Computed values

1. TmAlO3 [#62]: PBE (remark: 4f moments left out) net moment 0.00 μB/atom
2. Co2SiSe3 [#4]: r²SCAN+rVV10 net moment 0.00 μB/atom
3. Co5Pt13Sn2 [#123]: PBE net moment 0.29 μB/atom
4. Zr3SbH [#221]: r2SCAN net moment 0.00 μB/atom